DFT results

ordered MoSe<sub>0.25</sub>Te<sub>1.75</sub> (space group Pm)
functional: rev-vdW-DF2
remark: doubtful
harmonic mean of the directional hole effective masses: 2.037 m_0

2H-SiC, started as wurtzite
functional: PET-OMat-S (machine-learned potential)
remark: doubtful: it includes the strain energy of another functional's geometry
heat of formation: -0.26 eV/atom
measured: SiC (phase not stated): formation enthalpy = -66.2 kJ/mol (298 K)